First-principles data

Pt5AgP [#123]
functional: r2SCAN
theoretical band gap E_g: 0.00 eV

B3PAsSb [P3m1], -2.25% biaxial strain in the (0001) plane
functional: HSE06
theoretical band gap E_g: 0.82 eV